Simulation summary

Crystal  Space group  System  Functional  Remark  Result
CdSiAsP  I212121  -  HSE06 with spin-orbit coupling where it matters, averaged at 300 K, over all directions  -  average hole effective mass (HSE06) 0.386 mₑ
Li3SbO4 (lithium orthoantimonate)  P2/c, monoclinic  -  r2SCANh  without LO-TO splitting  top zone-centre optical mode 738 1/cm
Bi3Sb2Te2  C2/m, monoclinic  -  r2SCAN+rVV10  -  bulk modulus 39 GPa
In2CdSiAs4  I-42m, tetragonal  -  r2SCAN+rVV10  -  magnetic moment 0.00 μB/atom
Sc-In compound Sc7In3  Cmmm, orthorhombic  -  r²SCAN  -  ΔE_f -0.38 eV/atom
silver magnesium gallium selenide AgMgGaSe3  Cc, monoclinic  (1 1 0) slab  r2SCAN+rVV10  -  surface energy σ 0.58 J/m²
Sr4SeS3  C2/m, monoclinic  -  r2SCAN's bands fitted to HSE06's (with spin-orbit coupling)  -  bandgap of the input band structure (HSE06 with SOC) 3.20 eV
wurtzite-stannite HgCu2GeS4  -  temperature: 300  r²SCAN  -  highest principal lattice thermal conductivity (LTC) at 300 K from an r2SCAN phonon BTE calculation 1.95 W/(m·K); mean κ_lat at 300 K with no phonon–isotope scattering (r2SCAN phonon BTE) 1.67 W/(m·K); relative weight of four-phonon processes in the scattering of heat-conducting phonons at 300 K (r2SCAN Boltzmann transport) 21.0 %; r2SCAN BTE mean free path Λ_50 at 50% thermal conductivity accumulation at 300 K 99.5 nm; a-axis lattice thermal conductivity at 300 K (r2SCAN, phonon BTE) 1.95 W/(m·K); κ_ph(300 K) parallel to b from the Peierls–Boltzmann equation at the r²SCAN level 1.54 W/(m·K)